DFT results

| Compound | Symmetry | Case | Functional | Remark | Result |
|---|---|---|---|---|---|
| YAG (Y3Al5O12) | Ia-3d | Si on Al's site, on the 24d site with 4 O neighbours at a mean 1.77 Å | DD-RSH-CAM | this method missed its lab check on levels | zero-phonon transition energy for hole capture by the q = 0 defect 7.27 eV; relaxation energy for hole capture in charge state 0 1.09 eV; average vibrational quantum for hole capture by a center of charge 0 64 meV; lower bound on the Huang–Rhys factor S for hole capture in charge state 0 17.1; classical activation barrier to radiationless hole capture at a centre of charge 0 8.78 eV; peak photon energy emitted if hole capture by the 0 charge state is radiative 6.19 eV |
| Dy2O3 | Ia-3 | Mo interstitial (Mo(i)) | DFT-HSE06 | a lower state may be missing; this method missed its lab check on levels | zero-phonon transition energy for hole capture by the q = +2 defect 2.83 eV; relaxation energy for hole capture in charge state +2 0.91 eV; average vibrational quantum for hole capture by a center of charge +2 58 meV; lower bound on the Huang–Rhys factor S for hole capture in charge state +2 15.9; classical activation barrier to radiationless hole capture at a centre of charge +2 1.01 eV; peak photon energy emitted if hole capture by the +2 charge state is radiative 1.92 eV |
| tetragonal rutile SnO2 | - | Ga on the Sn site (Ga(Sn)) | DD-RSH-CAM | this method missed its lab check on levels | zero-phonon transition energy for electron capture by the q = 0 defect 2.17 eV; Franck–Condon relaxation energy on electron trapping by the 0 charge state 1.43 eV; average phonon energy for electron capture in charge state 0 52 meV; lower-bound estimate of the Huang–Rhys parameter S for electron trapping in charge state 0 27.3; classical barrier for electron capture by multiphonon emission at a center of charge 0 0.10 eV; emission peak energy for radiative electron capture in charge state 0 0.74 eV |
| cubic AlSb | - | Mo interstitial (Mo(i)) | r2SCAN+rVV10 with HSE06 band edges | a lower state may be missing | zero-phonon transition energy for electron capture by the q = +1 defect 1.18 eV; Franck–Condon relaxation energy on electron trapping by the +1 charge state 0.13 eV; average phonon energy for electron capture in charge state +1 31 meV; lower-bound estimate of the Huang–Rhys parameter S for electron trapping in charge state +1 4.1; classical barrier for electron capture by multiphonon emission at a center of charge +1 2.16 eV; PL band width W(300 K) for electron capture by the +1 state 0.20 eV |